Computed values

Ga$_{4}$N$_{2}$PSb (#25), neutral gallium-on-antimony antisite defect, 32-atom cell | r2SCAN+SOC | density of states within about 0.4 eV of the Fermi level: 0.121 states/eV per atom